| crystal | system | method | interatomic distance of the newly created Hf-S bond in the reaction product [angstrom] | interatomic distance of the newly created H-O bond in the reaction product [angstrom] |
|---|---|---|---|---|
| α-cristobalite SiO2(101) with 4.9 single silanols per nm² | reaction O-HfCl3* + H2S → O-HfCl2(SH)* + HCl (co-reactant's ligand exchange; following O-H* + HfCl4 → O-HfCl3* + HCl; the grafted Hf is bonded to one O and one OH of the surface), 1.63 nm² cell | r2SCAN+rVV10 | 2.46 | 0.97 |